* Ca₃Al₂GeAs in Imm2, spin-orbit: if heavy: r2SCAN ω_log (r2SCAN, with any SOC correction) 12.9 meV, r2SCAN London penetration depth λL in the clean limit, including any SOC correction 103 nm, ξ_clean (r²SCAN, incl. spin-orbit coupling correction, if any) 42 nm, relative spread of the superconducting gap over the Fermi surface (r2SCAN, with any SOC correction) 97 %, electron–phonon coupling constant times mean square phonon energy (r2SCAN, including any spin–orbit correction) 213 meV², Jd (clean limit) 22.7 MA/cm²